{"formula": "Sn3Ge2Si7", "sg": "Cm", "xc": "PET-OMat-S (machine-learned potential)", "elastic Debye temperature [K]": 352.0}
{"formula": "Cd3MgSeTe3", "sg": "Cm", "xc": "PBEsol", "elastic Debye temperature [K]": 165.3}
{"formula": "Cs2N2Te", "sg": "R-3m", "xc": "PBEsol", "elastic Debye temperature [K]": 130.5}
{"formula": "B8CrV3", "sg": "P6/mmm", "xc": "MACE-MPA-0 (machine-learned potential)", "elastic Debye temperature [K]": 1108}
{"formula": "LiIrSe2", "sg": "P-3m1", "xc": "PBEsol", "elastic Debye temperature [K]": 279.1}
{"formula": "CaCd7O8", "sg": "P3m1", "xc": "r2SCAN", "elastic Debye temperature [K]": 207.2}
{"formula": "Al2B4N5Sb", "sg": "R3", "xc": "PBEsol", "elastic Debye temperature [K]": 742.2}
{"formula": "Ca2O7V2", "sg": "C2/m", "xc": "r2SCAN", "elastic Debye temperature [K]": 443.0}
{"formula": "Cs2F4InRb", "sg": "P2/m", "xc": "HSE12s", "elastic Debye temperature [K]": 165.2}
{"formula": "AlGaRu2", "sg": "P4/mmm", "xc": "PBEsol", "elastic Debye temperature [K]": 483.4}
{"formula": "CuAl3Ga2O8", "sg": "Imm2", "xc": "HSE06", "elastic Debye temperature [K]": 654.6}
{"formula": "GeO2", "sg": "Pna2_1", "xc": "PBEsol", "elastic Debye temperature [K]": 299.4, "experimental value": "GeO2 (amorphous): Debye temperature 307 K (from elastic constants, sound velocities)"}
{"formula": "In4AlP4Sb", "sg": "Imm2", "xc": "PET-OMAD-S (machine-learned potential)", "elastic Debye temperature [K]": 271.7}
{"formula": "NbZn2Ga", "sg": "P4/mmm", "xc": "BEEF-vdW", "elastic Debye temperature [K]": 415.9}
{"formula": "CdO3Sr2", "sg": "Imm2", "xc": "PBEsol", "elastic Debye temperature [K]": 403.4}
{"formula": "Cd3S4Se2Zn3", "sg": "P3m1", "xc": "PBEsol", "elastic Debye temperature [K]": 248.7}
{"formula": "Pt2Rh", "sg": "P-3m1", "xc": "r2SCAN", "elastic Debye temperature [K]": 300.8}
{"formula": "Al2In2NSb3", "sg": "P-4m2", "xc": "PBEsol", "elastic Debye temperature [K]": 225.5}
{"formula": "MgNbNi2", "sg": "P4/mmm", "xc": "PBEsol", "elastic Debye temperature [K]": 359.4}
{"formula": "AgHf2W", "sg": "P4/mmm", "xc": "PBEsol", "elastic Debye temperature [K]": 242.3}
{"formula": "AsCs3S3", "sg": "R3m", "xc": "PBEsol", "elastic Debye temperature [K]": 129.7}
{"formula": "SSb4Se3Te4", "sg": "P1", "xc": "PET-OMAD-S+D3(BJ) (machine-learned potential)", "elastic Debye temperature [K]": 178.4}
{"formula": "chalcopyrite GaLiSe2", "xc": "PBEsol", "elastic Debye temperature [K]": 235.0}
{"formula": "NiP2Y", "sg": "I-4m2", "xc": "PBEsol", "elastic Debye temperature [K]": 521.0}